Calculated properties

r2SCAN run on Y4RuIr in C2/c finished: CIELAB lightness = 75, a* coordinate in CIELAB color space = 1, b* = -2, C* value in CIELAB color space = 2
r2SCAN run on SrMg3 in R-3m finished: CIELAB lightness = 87, a* coordinate in CIELAB color space = 2, b* = -1, C* value in CIELAB color space = 3
r2SCAN run on Mg2Rh in I4/mmm finished: CIELAB lightness = 80, a* coordinate in CIELAB color space = -1, b* = 16, C* value in CIELAB color space = 16
r2SCAN run on LiPd2Sn2 in P-3m1 finished: CIELAB lightness = 78, a* coordinate in CIELAB color space = 0.00, b* = -5, C* value in CIELAB color space = 5